GGA-PBEsol predicts that Pr₂V₂O₇ (Fd3̄m) has a mass density of 6.370 g cm⁻³, an average nearest-neighbor distance of 2.012 Å, a cell length a of 10.11 Å and a mean Pr-site bond distance (CN = 2) of 2.189 Å.